{"compound": "amorphous In-Ga-Zn oxide (In:Ga:Zn = 2:2:1)", "system": "O atom (bonded to 3 In and 1 Zn; 3.57 Å from the defect) at interstitial H (charge -1; as H on metal; nearest metals Ga at 1.6 Å, In at 1.9 Å, Ga at 2.7 Å, Zn at 3.1 Å and Ga at 3.2 Å)", "method": "HSE06 on r²SCAN geometries", "remark": "such values missed their lab check; a learned potential made the glass; usually not the lowest form at this charge; the sign means little, as η is near 1", "¹⁷O C_Q [MHz]": 2.97}
{"compound": "an isolated pair of neutral H and Ag atoms", "system": "lowest electronic state found, positive if the Ag end is positive", "method": "scalar-relativistic r²SCAN", "net electric dipole at a pair distance of 0.6 Å [D]": 0.89, "net electric dipole at a pair distance of 0.7 Å [D]": 1.03, "net electric dipole at a pair distance of 0.8 Å [D]": 1.22, "net electric dipole at a pair distance of 0.9 Å [D]": 1.45, "net electric dipole at a pair distance of 1 Å [D]": 1.70, "net electric dipole at a pair distance of 1.1 Å [D]": 1.93}
{"compound": "wurtzite GaN", "space_group": "P63mc", "system": "B on Ga's site next to interstitial N, charge 0, spin 1/2, about Cs symmetry, nucleus: Ga with 4 N at 1.94 to 1.97 Å, 4.28 Å from the atom with the most spin, mean of 2 alike", "method": "r²SCAN on HSE06 geometries", "remark": "the isotropic part lacks core polarization; in a test radical the isotropic part was over 25% off the all-electron value", "A_iso(⁶⁹Ga) [MHz]": 16.9, "⁶⁹Ga anisotropic hyperfine parameter b (A∥ = a + 2b) [MHz]": 1.75}
{"compound": "InGaZnO4 in the amorphous phase", "system": "In atom (bonded to 5 O and 1 H; to 6 O without the defect; 1.98 Å from the defect) at an O vacancy holding one H (charge +1; as H on metal; the missing O was bonded to 3 In and 1 Ga; nearest metals In at 2.2 Å, Ga at 2.3 Å, In at 2.3 Å, In at 2.7 Å and Ga at 3.6 Å)", "method": "r2SCAN meta-GGA", "remark": "such values missed their lab check, which had only other elements; a learned potential made the glass", "¹¹⁵In quadrupolar coupling constant C_Q [MHz]": 195, "asymmetry η_Q of the quadrupole coupling tensor": 0.83}